PBEsol run on Ga7P4Sb3 (space group Cm), Cm order with 33% unlike pairs (remark: doubtful: it includes the strain energy of another functional's geometry) finished: energy relative to the Cm ordering with 52% unlike pairs = 1.357 meV atom⁻¹